Simulation summary

crystal  space group  system  theory  remark  result
alpha-alumina  No. 167  substitutional Pt impurity at the Al site  r²SCAN with HSE06 band edges  spin-orbit coupling matters here, and is left out; less sure for a partly filled d or f shell; an unsure finite-size correction; the host's gap may be too narrow  transition level above valence band (-3/-5) 7.59 eV; transition level below conduction band (-3/-5) 0.52 eV
B3 aluminum antimonide  -  Pt in an interstitial position  HSE06  a lower state may be missing; spin-orbit coupling matters here, and is left out; less sure for a partly filled d or f shell; a charge may not be stable; this method missed its lab check  transition level above valence band (0/-2) 1.48 eV; transition level below conduction band (0/-2) 0.27 eV
ordered Ga0.875Al0.125As  No. 216  substitutional Bi impurity at the Ga site, atomically ordered alloy, substitution at the 4a Wyckoff site, 4 neighbouring As atoms, average site–As distance 2.46 Å  HSE06  spin-orbit coupling matters here, and is left out  transition level above valence band (+2/+1) 0.40 eV; transition level below conduction band (+2/+1) 1.08 eV; transition level above valence band (+1/0) 0.89 eV; transition level below conduction band (+1/0) 0.59 eV
baddeleyite-type hafnium oxide  -  substitutional F impurity at the O site paired with a substitutional Zr impurity at the Hf site, most favourable atomic arrangement for each defect charge  DD-r²SCAN  its two charges lie on unlike sites or axes; not checked against measurements  transition level above valence band (0/-1) 6.24 eV; pressure coefficient of the transition level's height above the valence band (0/-1) 17 meV/GPa; pressure coefficient of the transition level's depth below the conduction band (0/-1) -9 meV/GPa
additional Ge atom in porous low-k organosilicate (SiCOH) containing two CH3 groups for every three Si  -  ground-state site in each structural model, averaged over models  r²SCAN+rVV10 on r²SCAN geometries  not checked against measurements; the glass is a bond-switching model  transition level above valence band (+2/+1) 1.62 eV; transition level above valence band (+1/0) 1.69 eV
ordered Ga0.5Al0.5Sb  No. 115  substitutional H impurity at the Sb site, alloy with ordered site occupancies  r²SCAN+rVV10 with HSE06 band edges  spin-orbit coupling matters here, and is left out  transition level above valence band (0/-2) 0.68 eV; transition level below conduction band (0/-2) 0.42 eV
beta-silicon nitride  -  substitutional Al impurity at the Si site paired with a substitutional Mg impurity at the Si site, most favourable atomic arrangement for each defect charge  DD-r²SCAN  not checked against measurements  transition level above valence band (0/-1) 1.09 eV; pressure coefficient of the transition level's height above the valence band (0/-1) -1 meV/GPa; pressure coefficient of the transition level's depth below the conduction band (0/-1) 15 meV/GPa
low quartz (silica)  -  substitutional Zr impurity at the Si site paired with an O self-interstitial, most favourable atomic arrangement for each defect charge  r2SCAN  not checked against measurements  transition level above valence band (0/-1) 2.65 eV; pressure coefficient of the transition level's height above the valence band (0/-1) 9 meV/GPa; pressure coefficient of the transition level's depth below the conduction band (0/-1) 84 meV/GPa